MoNb$_{2}$W$_{3}$ (P4/mmm, no. 123) was studied in SG4, where its density of states N(E) averaged over approximately E$_{F}$ ± 0.4 eV equals 0.499 states/eV per atom.

CaPd$_{2}$GeAs (Fmm2, no. 42) was studied in rVV10, where its density of states N(E) averaged over approximately E$_{F}$ ± 0.4 eV equals 0.481 states/eV per atom.

La$_{5}$YAu$_{4}$In$_{2}$ (I4mm, no. 107) (same cell size and shape as La$_{5}$YAu$_{4}$Ag$_{2}$) was studied in HSEsol (remark: doubtful: the average over energy may be far from the value at the Fermi level itself, and can even change the other way), where its density of states N(E) averaged over approximately E$_{F}$ ± 0.4 eV equals 0.638 states/eV per atom.

Within HSE06, Ta$_{5}$NbN$_{6}$ (P-62m, no. 189) is found to have a density of states N(E) averaged over approximately E$_{F}$ ± 0.4 eV of 0.124 states/eV per atom and a formation energy referenced to the P63/mmc phases of NbN and TaN of -3.525 meV atom⁻¹.

TaAu$_{4}$ (I4/m, no. 87) was studied in WC, where its density of states N(E) averaged over approximately E$_{F}$ ± 0.4 eV equals 0.660 states/eV per atom.

Within PBEsol, Sn$_{3}$CdZn$_{2}$O$_{6}$ (P3m1, no. 156) is found to have a density of states N(E) averaged over approximately E$_{F}$ ± 0.4 eV of 0.179 states/eV per atom.

SnSi4Ge2C3 (Cm) was studied in vdW-DF3-opt1, where its density of states N(E) averaged over approximately E$_{F}$ ± 0.4 eV equals 0.091 states/eV per atom.

Within LDA, Y$_{6}$Zn$_{3}$Al$_{2}$Ga (Immm, no. 71) is found to have a density of states N(E) averaged over approximately E$_{F}$ ± 0.4 eV of 0.656 states/eV per atom.

Within LDA, Zr2HfNbSe8 (C2/m) is found to have a density of states N(E) averaged over approximately E$_{F}$ ± 0.4 eV of 0.365 states/eV per atom.

Within optB88-vdW, Sr$_{3}$ZrAl$_{2}$O$_{9}$ (P-3m1, no. 164) is found to have a density of states N(E) averaged over approximately E$_{F}$ ± 0.4 eV of 0.560 states/eV per atom.

Cr$_{2}$InB$_{2}$ (Cmmm, no. 65) was studied in PBEsol, where its density of states N(E) averaged over approximately E$_{F}$ ± 0.4 eV equals 0.724 states/eV per atom, its Hill-averaged shear modulus G$_{H}$ equals 97.18 GPa, its E$_{Hill}$ equals 250.3 GPa, its highest Γ-point phonon frequency of the simulation cell equals 906.1 cm-1, its Poisson's ratio from the Hill-averaged bulk and shear moduli equals 0.288 and its longitudinal wave velocity of the polycrystalline aggregate equals 6.573 km/s.

TaWGeSi$_{3}$ (P4mm, no. 99) was studied in BEEF-vdW, where its density of states N(E) averaged over approximately E$_{F}$ ± 0.4 eV equals 0.244 states/eV per atom.

Within PBEsol, monoclinic Cu8NbTaTi2 (C2/m, no. 12) (-2% biaxial strain in the (010) plane) is found to have a density of states N(E) averaged over approximately E$_{F}$ ± 0.4 eV of 0.450 states/eV per atom, a strain energy of 12.80 meV atom⁻¹ and a mean biaxial stress (tension positive) of -8.127 GPa.

Hf$_{2}$SiGe (Pmn2$_{1}$, no. 31) was studied in PBEsol, where its density of states N(E) averaged over approximately E$_{F}$ ± 0.4 eV equals 0.265 states/eV per atom, its Hill-averaged shear modulus G$_{H}$ equals 89.40 GPa, its E$_{Hill}$ equals 223.9 GPa, its highest Γ-point phonon frequency of the simulation cell equals 359.2 cm-1, its formation energy referenced to the Pnma phases of HfSi and HfGe equals 10.66 meV atom⁻¹ and its Poisson's ratio from the Hill-averaged bulk and shear moduli equals 0.252.

Within r²SCAN+rVV10, Mg3Pd6Ag2Au (C2/m) (-0.8% biaxial strain in the (001) plane) is found to have a density of states N(E) averaged over approximately E$_{F}$ ± 0.4 eV of 0.341 states/eV per atom.

SrLa$_{3}$Al$_{8}$ (P3m1, no. 156) was studied in HSE06, where its density of states N(E) averaged over approximately E$_{F}$ ± 0.4 eV equals 0.507 states/eV per atom.